{"compound": "dimerized Si(100) (2×1) with a monolayer of Cl, one on each dimer atom", "system": "surface Si atom (bonded to Cl and 3 Si; 1.9 Å below the adsorbate-free surface's top heavy atom) beside reacted Zr(NMe2)4 (split into C6H18ClN3Zr (with Cl from the slab, with no bond to the surface) and C2H6N (on Si)), adsorbate coverage of 0.85 per nm²", "method": "r2SCAN+rVV10", "remark": "other products may be lower", "Si–Cl bond length [Å]": 2.07, "shortest Si–Si bond [Å]": 2.34, "maximum Si–Si bond length [Å]": 2.44}